Simulation summary

## MgNiSb (R-3m)
r2SCAN+rVV10 results
volume per atom: 18.2 Å3/atom

## scandium arsenate (P2<sub>1</sub>/c, monoclinic)
DFT (PBE) results
E<sub>form</sub>: -2.12 eV/atom

## cotunnite (lead dichloride) (Pnma, orthorhombic)
r2SCAN meta-GGA results
calculated minimum direct band gap: 4.43 eV
observed: band gap 4.88 eV (orthorhombic, 298 K)

## PNH<sub>2</sub>F<sub>2</sub> (P2<sub>1</sub>/c, monoclinic)
r2SCAN+D4 results
E<sub>form</sub>: -1.32 eV/atom

## Bi<sub>3</sub>ThO<sub>4</sub>F<sub>5</sub> (P2<sub>1</sub>/m, monoclinic)
HSE06 hybrid DFT results
calculated minimum direct band gap: 4.70 eV
calculated SOC-corrected band gap: 4.18 eV

## Y<sub>3</sub>SbSe<sub>6</sub> (P2<sub>1</sub>/m, monoclinic)
r2SCAN+rVV10 results
density: 4.94 g/cc
energy above the convex hull of competing phases: 73 meV per atom
atomisation energy per atom: 4.85 eV/atom

## LiSrNbO4 (I-4)
r2SCAN meta-GGA results
calculated band gap: 5.29 eV

## UPd₃Be₂ (P6/mmm)
DFT (PBE) results
magnetic moment: 0.00 μB per atom

## HfAl (Pm-3m, cubic)
r2SCAN meta-GGA results
density: 9.19 g/cc
atomisation energy per atom: 5.21 eV/atom
N(E<sub>F</sub>): 0.84 per eV per atom
observed: HfAl (Bf type, Cmcm): density 9.07 g/cm³ (powder, X-ray density from cell)

## K2(BH4)H (R3m)
DFT (PBE) results
E<sub>form</sub>: -0.33 eV/atom

## TaIr<sub>6</sub>Zn (Fm-3m, cubic)
DFT (PBE) results
incompressibility: 295 GPa

## rubidium hexafluorotantalate (R-3, rhombohedral)
r2SCAN meta-GGA results
density: 4.86 g/cc
energy above the convex hull of competing phases: -58 meV per atom
atomisation energy per atom: 5.27 eV/atom

## SrMn<sub>2</sub>Sb<sub>2</sub> (I4/mmm, tetragonal)
r2SCAN+rVV10 results
magnetic moment: 0.00 μB per atom

## MnFeO<sub>3</sub> (C2, monoclinic)
r2SCAN+U results
magnetic moment: 0.00 μB per atom

## LuAlSe<sub>3</sub> (P2<sub>1</sub>/m, monoclinic)
HSE06 hybrid DFT results
calculated minimum direct band gap: 2.75 eV

## K3Ti2F9 (Cm)
r2SCAN+U results
E<sub>form</sub>: -3.41 eV/atom